Calculations on orthorhombic Ge2 Ir3 Pt1 Si2 (Amm2, No. 38) with DFT (PBEsol) yield a D(E) averaged from about 0.2 eV below to about 0.2 eV above EF of 0.508 states/eV per atom.

With DFT (PBEsol), we obtain for orthorhombic Al1 Cu2 In1 O4 (Imm2, No. 44) an a of 3.057 Å, a b of 22.75 Å, a lattice parameter c of 5.418 Å, a D_calc of 5.867 g/cc, a ⟨dNN⟩ of 1.884 Å and a shortest In nearest-neighbour distance of 2.141 Å.